First-principles data

Within the relaxation of a second structure type (r2SCAN+rVV10), magnesium polonide in F4̄3m (type: NiAs) is found to have a change of volume to the NiAs-type form of -21.7 % and a calculated change of the functional's gap to the NiAs-type form of -0.82 eV.